gaseous Ca(allyl)2 (name: bis(allyl)calcium) was studied in PBE0-D3(BJ)//ωB97X-D3(BJ) (remark: not checked against measurements), where its vertical ionization energy equals 7.00 eV, its adiabatic ionization energy equals 6.70 eV, its adiabatic electron affinity equals 0.36 eV and its anion vertical detachment energy equals 0.64 eV.

Within r2SCAN, a single interstitial Ru atom in a-La<sub>2</sub>Si<sub>2</sub>O<sub>7</sub> (charge state +3, ground-state site in each structural model, averaged over models) (remark: this method missed its lab check; a learned potential made the glass) is found to have a distance from Ru to its nearest atom of 1.95 Å.

A zinc-on-indium antisite defect in monoclinic indium gallium zinc oxide (InGaZnO<sub>4</sub>) (space group P2/m) (Ga and Zn ordered in rows, charge +1, spin 1, on the In site with 6 O at a mean 2.19 Å, about Cs symmetry, nucleus: O with 2 Zn at 2.06 to 2.09 Å and 2 In at 2.19 to 2.24 Å, with the most spin, mean of 2 alike) was studied in HSE06, where its net p spin on the atom (in its PAW sphere) equals 0.400 electrons.

RhF adsorbed on Rh(111) was studied in optB88-vdW//rev-vdW-DF2 (remark: the same calculation in rev-vdW-DF2 missed its lab check), where its formation energy (against Rh(s), HF(g) and H2(g)) equals 0.92 eV.

Within DD-PBE0, the O-site N dopant in amorphous InGaZnO (In/Ga/Zn = 1/1/2) (4-fold O site, pre-defect distances 1.97/2.07 Å to Zn and 2.13/2.29 Å to In) (remark: a learned potential made the glass; not checked against measurements, and a related check on crystals missed; a single hole may be bound too weakly; one site in one model) is found to have a transition level below conduction band (+1/0) of 1.53 eV, a transition level below conduction band (0/-1) of 1.42 eV, a transition level above valence band (+1/0) of 1.88 eV and a transition level above valence band (0/-1) of 1.99 eV.

Within RPBE, a single Mo adatom at an A step (with a square microfacet) of Co(0001) (remark: the same calculation in r2SCAN+rVV10 missed its lab check on metal adatoms; functionals disagree on its spin) is found to have an adsorption energy at the step's foot, from the free atom (negative if bound) of -4.232 eV.

HCOOH on Cu(111) was studied in rev-vdW-DF2, where its zero-point energy change on adsorption equals 0.01 eV, its net Bader charge on the adsorbate equals -0.05 e, its work function change on adsorption (one adsorbate per 0.9 nm²) equals -0.64 eV and its highest harmonic wavenumber of the adsorbate equals 3028 cm-1.

the reaction Ru(CH2CHCHCH2)(CO)3(g) + 11 N2O(g) → Ru(s) + 7 CO2(g) + 3 H2(g) + 11 N2(g) was studied in optB88-vdW//rev-vdW-DF2 (remark: this method missed its lab check, putting depositions too far uphill), where its electronic reaction energy equals -27.04 eV, its reaction free energy with each gas at 1 bar (200 °C) equals -33.76 eV, its reaction free energy with each gas at 1 bar (300 °C) equals -34.96 eV and its reaction free energy with each gas at 1 bar (400 °C) equals -36.18 eV.

Within HSE06, ruthenium on the hafnium site in monoclinic HfO<sub>2</sub> (space group P2<sub>1</sub>/c) (charge +2, spin 1, about C1 symmetry, nucleus: O with 1 Ru at 1.98 Å and 2 Hf at 2.11 Å, 1.98 Å from the atom with the most spin) is found to have a net p spin on the atom (in its PAW sphere) of 0.028 electrons.

An In atom (neighbours O at 2.10, 2.14, 2.17, 2.19, 2.22 and 2.46 Å; nearest metal In at 3.15 Å; 2.83 Å from the defect) at interstitial H (charge +1; as a hydroxyl; nearest metals Ga at 2.5 Å, Ga at 2.6 Å, In at 2.7 Å, In at 2.8 Å and In at 2.9 Å) in amorphous In-Ga-O with In:Ga = 2:1 was studied in r2SCAN (remark: such values missed their lab check, which had only other elements; a learned potential made the glass; the sign means little, as η is near 1), where its quadrupole coupling C_Q of ¹¹⁵In equals 201 MHz and its field-gradient asymmetry η equals 0.96.

Within transition-state theory on rev-vdW-DF2//r²SCAN+rVV10, Mo(CO)6 adsorbed on a full inhibitor layer of pyridine (bound by pyridine → C5H4N* + ½ H2; 4.6 per nm²) on clean (110) facet of Mo (lateral cell area 1.54 nm², under 10 Pa of gas) (remark: not checked against measurements; with estimated vibrations) is found to have a log10 of the equilibrium fractional coverage by the intact molecule, ignoring reactions (250 °C) of -10.0.

An O atom (bonded to 1 Ga and 2 Zn; 3.03 Å from the defect) at an O vacancy (charge 0; the missing O was bonded to 2 Ga and 2 Zn; nearest metals Ga at 1.6 Å, Ga at 1.7 Å, Zn at 2.6 Å, Zn at 2.8 Å and Zn at 3.3 Å) in amorphous Ga-Zn-O with Ga:Zn = 1:2 was studied in r2SCAN (remark: such values missed their lab check; a learned potential made the glass; includes a lasting rearrangement of the glass), where its quadrupole coupling C_Q of ¹⁷O equals 4.57 MHz and its field-gradient asymmetry η equals 0.63.

The fluorine–germanium complex (F<sub>N</sub>–Ge<sub>Ga</sub>) in gallium nitride (GaN) (charge +1, atom: F with 3 Ga at 2.01 to 2.05 Å and 2 N at 2.60 Å, part of the defect) was studied in HSE06 ΔSCF on r²SCAN geometries (remark: such values missed their lab check, which had only other elements), where its core-level F 1s binding-energy shift (relative to F on N's site at charge +2) equals -1.18 eV.

Hydrogen on the oxygen site in α-Ga<sub>2</sub>O<sub>3</sub> (using elemental reference phases for the atomic chemical potentials) was studied in rev-vdW-DF2 with HSE06 band edges (remark: not checked against measurements), where its formation energy with Fermi level in mid gap equals 3.05 eV and its most stable charge with Fermi level in mid gap equals 1 e.

the O-site N dopant in amorphous InGaZnO (In/Ga/Zn = 4/1/1) (where the removed O had bonds to Ga (2.00 Å), Zn (2.07 Å) and In (2.27 and 2.30 Å)) was studied in r2SCAN (remark: a learned potential made the glass; not checked against measurements, and a related check on crystals missed; one site in one model), where its reaction energy of filling the O vacancy (negative if favourable) (from ½N2, charge +2 when empty and -1 when filled, Fermi level at the conduction band minimum) equals 2.82 eV.

Within B2GP-PLYP-D3(BJ)//ωB97X-D3(BJ), the gas-phase dissociative ionization e⁻ + Ru(allyl)(CO) → Ru(CO) + allyl⁺ + 2 e⁻ (remark: not checked against measurements) is found to have a thermochemical threshold energy at 0 K of 10.99 eV.

Within rev-vdW-DF2, the band of the torsion of SiH bonded to Ge (mixed with the bend of H bonded to two Si; one mode per cell) at the reacting site after the step SiH3* → SiH* + H2(g) (at two bonded surface atoms (Ge-SiH3 and Ge-H)) on H-terminated Si(110) (apart from the reaction site) (simulation cell of 1.3 nm²) (remark: the product may have lower forms) is found to have a harmonic wavenumber of 517 cm-1.

Within ωB97M-V//ωB97X-D3(BJ), gaseous Ru(C4H6)(CO)3 (name: (butadiene)tricarbonylruthenium) is found to have a C 2p share of the orbital emptied by vertical ionization of 44 %, a Ru 4d share of the orbital emptied by vertical ionization of 36 %, a C 2s share of the orbital emptied by vertical ionization of 8 %, a O 2p share of the orbital emptied by vertical ionization of 6 % and a root-mean-square radius of the orbital emptied by vertical ionization of 1.9 Å.

H<sub>2</sub> on Ir(211) was studied in detailed balance with unit sticking on rev-vdW-DF2 (remark: this method missed its lab check on binding energies; some starts fell apart, so it may be short-lived), where its log10 of the desorption rate constant in s⁻¹ (200 °C) equals 11.6, its log10 of the desorption rate constant in s⁻¹ (300 °C) equals 11.6 and its log10 of the desorption rate constant in s⁻¹ (400 °C) equals 11.5.

interstitial F at the Σ7 (321)[-111] symmetric tilt grain boundary in CsCl-type NiAl (solute at its minimum-energy site, area per solute 0.92 nm²) was studied in r2SCAN, where its shortest F-Al distance from the solute equals 1.84 Å, its shortest F-Ni distance from the solute equals 2.18 Å, its Bader charge of the F solute equals -1.01 e and its Voronoi volume of the F solute equals 11.2 Å³.

monoclinic (P21/c) HfO2 with Al on 6.25% of the cation sites, Y on 6.25% of the cation sites and compensating vacancies on 3.12% of the O sites (stress-free, one quasi-random Hf28Al2Y2O62 cell) was studied in PBEsol (remark: not checked against measurements), where its mean optical permittivity equals 4.76.

Within r²SCAN + Boltzmann transport with a constant mean free path, Hf3AlN (space group Cmcm) (r2SCAN structure, axes a < c < b) (remark: this method missed its lab check; so anisotropic that a polycrystal's value can lie far from the mean) is found to have an apparent carrier density from the size of the mean Hall coefficient at 295 K of 1.38 ×10²² cm⁻³ and a Hall mobility at 295 K per nm of mean free path of 2.94 cm²/(V s).

a short-circuited VN(001)/PbTiO<sub>3</sub>(001)/VN(001) heterostructure with PbTiO<sub>3</sub> in the tetragonal P4mm phase (17 cation planes thick, ending in TiO2, rock-salt VN strained to fit the film, abrupt single-domain model) was studied in HSE06 band edges on the r²SCAN+rVV10 line-up (remark: this method missed its lab check; the electrode is strained by up to 5.3%; sensitive to the k-mesh; carriers spilled into the film in r2SCAN+rVV10, so barriers and fields reflect a pinned band edge, not the interface), where its electron barrier (interface that the polarization points away from) equals 0.71 eV, its electron barrier (interface that the polarization points toward) equals 0.12 eV, its hole barrier (interface that the polarization points away from) equals 2.17 eV and its hole barrier (interface that the polarization points toward) equals 2.76 eV.

The reaction O-H* + SiH4 → O-SiH3* + H2 on amorphous Al<sub>2</sub>O<sub>3</sub> with 7.2 OH/nm² (supercell area of 1.11 nm²) was studied in optB88-vdW//r²SCAN+rVV10 (remark: not checked against measurements; one patch of a glass that a learned potential made; other bonds change too; the slab has a lower form), where its reaction energy (from the separated reactants to the adsorbed products) equals -0.79 eV, its reaction energy (from the separated reactants to the separated products) equals -0.66 eV and its desorption energy of the gaseous product equals 0.14 eV.

Within ωB97M-V without VV10//ωB97X-D3(BJ), gaseous BBr2I (name: dibromoiodoborane) is found to have a dipole moment of 0.09 D.

Within ωB97X-D3(BJ), gaseous NiCp(OH)⁻ (doublet, anion of: (cyclopentadienyl)(hydroxo)nickel) is found to have a zero-point energy of 2.567 eV.

In-substituted Al<sub>0.67</sub>Sc<sub>0.33</sub>N in the rocksalt structure (In cation-site fraction 2.08%) (fully relaxed, single Al<sub>31</sub>Sc<sub>16</sub>InN<sub>48</sub> SQS) was studied in PBEsol (remark: not checked against measurements), where its lattice constant a equals 4.226 Å.

Within r²SCAN+rVV10, the reaction Ti* + 4 F* + Hhfac(g) → Ti vacancy + TiF3(hfac)(g) + HF(g) at a top Ti atom (originally bonded to 4 O and 2 F) on fluorinated anatase TiO2(101), with 10.3 F per nm² (1.16 nm² cell) (remark: this method missed its lab check on which materials etch) is found to have an overall reaction energy per atom removed of 3.74 eV.

Within r²SCAN+rVV10, the reaction La* + 3 F* + CH3OH(g) → La vacancy + LaF2(OCH3)(g) + HF(g) at a top La atom (originally bonded to 9 F) on LaF<sub>3</sub> (0001) surface (cell area 1.33 nm²) (remark: this method missed its lab check on which materials etch) is found to have an overall reaction energy per atom removed of 6.94 eV.

Within PBEsol on r²SCAN geometries, a single interstitial Mo atom in a-Ti<sub>35</sub>Al<sub>15</sub>N<sub>50</sub> (largest interstitial voids as initial sites, relaxed, arithmetic mean over sites) (remark: the same calculation in r2SCAN missed its lab check; a learned potential made the glass; the electronic state varies in some hops; single hops understate the barrier to diffusion) is found to have a barrier of the easiest single hop of 2.12 eV and a solution energy at the easiest hop's saddle (against bulk Mo) of 2.86 eV.

hexagonal barium nickel silicide (Ba<sub>2</sub>NiSi<sub>3</sub>) (space group P-62m) (relaxed using the r2SCAN functional) was studied in PBEsol + Boltzmann transport with a constant mean free path (remark: not checked against measurements), where its transverse orbital magnetoresistance Δρ/ρ (averaged over three axes, with field times mean free path at 100 T nm) equals 2.5 %, its transverse orbital magnetoresistance Δρ/ρ (averaged over three axes, with field times mean free path at 1000 T nm) equals 83 %, its longitudinal orbital magnetoresistance Δρ/ρ (averaged over three axes, with field times mean free path at 100 T nm) equals 1.1 % and its longitudinal orbital magnetoresistance Δρ/ρ (averaged over three axes, with field times mean free path at 1000 T nm) equals 25 %.

Within PW6B95-D3(BJ)//ωB97X-D3(BJ), the product complex of the gas-phase reaction Hf(N(CH3)2)3Cp + SiH3OH → Hf(N(CH3)2)2(OSiH3)Cp + HN(CH3)2 (singlet; second reactant: a molecular model of a lone silanol, in its smallest model; surface modeled: silica) (remark: not checked against measurements) is found to have an enthalpy at 298 K relative to the separated reactants of -136.5 kJ/mol.